Computed values

We ran DFT (LDA) on trigonal titanium platinum selenide (TiPtSe<sub>4</sub>) (P-3m1, no. 164) and found that its density of states within about 0.2 eV of the Fermi energy is 0.305 states/eV per atom.
We ran revPBE on a 2D sheet of NbWS<sub>2</sub>Se<sub>2</sub> and found that its density of states within about 0.2 eV of the Fermi energy is 0.503 states/eV per atom.
We ran PBE+D3 on tetragonal BaAl<sub>4</sub> intermetallic (I4/mmm, no. 139) and found that its density of states within about 0.2 eV of the Fermi energy is 0.258 states/eV per atom.
When rhombohedral zirconium molybdenum nitride (ZrMoN<sub>2</sub>) (R-3m, no. 166) (at 20 GPa) is calculated with TPSS, the density of states within about 0.2 eV of the Fermi energy is 0.486 states/eV per atom and the mean Fermi speed is 5.168 10⁵ m/s.
We ran DFT-PBE on hexagonal ScNb<sub>2</sub> intermetallic (P6<sub>3</sub>/mmc, no. 194) and found that its density of states within about 0.2 eV of the Fermi energy is 1.156 states/eV per atom.
In experiments on MnS (α, Fm-3m) at ambient pressure, the ordered moment is 5 μB (for Mn, 4.2 K). When MnS (Fm-3m) (at 2 GPa) is calculated with DFT (LDA), the density of states within about 0.2 eV of the Fermi energy is 0.720 states/eV per atom, the mean Fermi speed is 5.499 10⁵ m/s, the degree of spin polarisation around E<sub>F</sub> is -28.25 % and the maximum spin magnetic moment on a single atom is 3.717 Bohr magnetons.
When tetragonal bismuth telluride (Bi<sub>2</sub>Te) (P4/nmm, no. 129) is calculated with PBE+D3(BJ), the density of states within about 0.2 eV of the Fermi energy is 0.596 states/eV per atom.
We ran DFT-r2SCAN on TiTaSi2 (P-6m2) and found that its density of states within about 0.2 eV of the Fermi energy is 0.395 states/eV per atom and its mean Fermi speed is 7.025 10⁵ m/s.
We ran revTPSS on hexagonal AgAu<sub>4</sub>Pd intermetallic (P-6m2, no. 187) and found that its density of states within about 0.2 eV of the Fermi energy is 0.335 states/eV per atom.
We ran DFT-PBEsol on B1 zirconium mononitride and found that its density of states within about 0.2 eV of the Fermi energy is 0.340 states/eV per atom and its mean Fermi speed is 10.05 10⁵ m/s.
When monoclinic Pd<sub>3</sub>Ni<sub>5</sub> intermetallic (Pm, no. 6) is calculated with AM05, the density of states within about 0.2 eV of the Fermi energy is 1.980 states/eV per atom, the degree of spin polarisation around E<sub>F</sub> is -79.92 % and the maximum spin magnetic moment on a single atom is 0.757 Bohr magnetons.
When orthorhombic sodium lanthanum silicide (NaLaSi<sub>4</sub>) (Pmmm, no. 47) is calculated with DFT-PBE, the density of states within about 0.2 eV of the Fermi energy is 0.527 states/eV per atom.
We ran DFT-r2SCAN on Li2AuSn (F-43m) (-1.2% biaxial strain in the (111) plane) and found that its density of states within about 0.2 eV of the Fermi energy is 0.241 states/eV per atom, its mean Fermi speed is 10.88 10⁵ m/s, its E<sub>strained</sub> − E<sub>unstrained</sub> is 2.836 meV atom⁻¹ and its average of the two in-plane principal stresses (tension taken as positive) is -1.784 GPa.
We ran WC on orthorhombic Rh<sub>2</sub>NiCu<sub>2</sub> intermetallic (Immm, no. 71) and found that its density of states within about 0.2 eV of the Fermi energy is 1.371 states/eV per atom.
When monoclinic cobalt nickel silicide (CoNiSi<sub>2</sub>) (P2<sub>1</sub>, no. 4) is calculated with DFT-PBE, the density of states within about 0.2 eV of the Fermi energy is 0.418 states/eV per atom.
We ran DFT-PBE on rhombohedral tantalum niobium vanadium nitride (TaNb<sub>2</sub>V<sub>2</sub>N<sub>5</sub>) (R3m, no. 160) (at 8 GPa) and found that its density of states within about 0.2 eV of the Fermi energy is 0.618 states/eV per atom.
We ran DFT-PBEsol on rhombohedral Cu<sub>4</sub>PtNi<sub>2</sub>Al intermetallic (R-3m, no. 166) (at 12 GPa) and found that its density of states within about 0.2 eV of the Fermi energy is 0.482 states/eV per atom.
When FeCoPtNi (Pmmm) is calculated with DFT-r2SCAN, the density of states within about 0.2 eV of the Fermi energy is 0.470 states/eV per atom, the mean Fermi speed is 4.712 10⁵ m/s, the degree of spin polarisation around E<sub>F</sub> is -36.04 % and the maximum spin magnetic moment on a single atom is 3.128 Bohr magnetons.
We ran DFT-r2SCAN on TaCu (P63/mmc) (remark: doubtful) and found that its density of states within about 0.2 eV of the Fermi energy is 0.396 states/eV per atom and its mean Fermi speed is 3.695 10⁵ m/s.
When cubic Ag<sub>3</sub>Sn intermetallic (Pm-3m, no. 221) is calculated with MS2, the density of states within about 0.2 eV of the Fermi energy is 0.306 states/eV per atom and the mean Fermi speed is 11.54 10⁵ m/s.
We ran revTPSS on trigonal aluminum vanadium carbide (AlVC<sub>2</sub>) (P3m1, no. 156) (+2% biaxial strain in the (0001) plane) and found that its density of states within about 0.2 eV of the Fermi energy is 0.281 states/eV per atom.
When rhombohedral Ti<sub>2</sub>CN (R-3m, no. 166) is calculated with DFT-r2SCAN, the density of states within about 0.2 eV of the Fermi energy is 0.318 states/eV per atom and the mean Fermi speed is 6.195 10⁵ m/s.
We ran DFT (LDA) on tetragonal IrCuAl<sub>2</sub> intermetallic (P4/mmm, no. 123) and found that its density of states within about 0.2 eV of the Fermi energy is 0.364 states/eV per atom and its mean Fermi speed is 6.932 10⁵ m/s.
We ran DFT-PBE on NaBa6Sc (P-6m2) and found that its density of states within about 0.2 eV of the Fermi energy is 1.970 states/eV per atom.